DFT results

crystal, space group, case, method, remark, EA [eV]
Tl5Br4I, "C2/m, No. 12", "(100) slab, t_film = 20.3 Å", DFT-HSE06, -, 2.75
In2GaTeSe2, -, "neutral Ga vacancy (next to 1 In and 3 Te) in a sheet, 36-atom cell", HSEsol, doubtful, 5.53